DFT results

* 3C-SiC (F-43m, no. 216), Ag replacing Si, 3C polytype, charge +1, spin 1, about C3v symmetry, nucleus: Si with 4 C at 1.88 to 1.89 Å, 1.88 Å from the atom with the most spin, mean of 3 alike: r2SCAN on HSE06 geometries (remark: the isotropic part lacks core polarization) isotropic hyperfine interaction with the ²⁹Si nucleus 9.10 MHz, anisotropic ²⁹Si hyperfine constant b (A∥ = a + 2b) 0.21 MHz
* diamond cubic Si, Zn-Cr pair (Zn_Si–Cr_i), charge -1, spin 5/2, about C3v symmetry, nucleus: Si with 3 Si at 2.34 to 2.38 Å, 1 Zn at 2.45 Å and 1 Cr at 2.68 Å, 2.68 Å from the atom with the most spin, mean of 3 alike: PBEsol on HSE06 geometries (remark: rough, as it's sensitive to the k-mesh; the isotropic part lacks core polarization) isotropic hyperfine interaction with the ²⁹Si nucleus 5.33 MHz, anisotropic ²⁹Si hyperfine constant b (A∥ = a + 2b) -1.94 MHz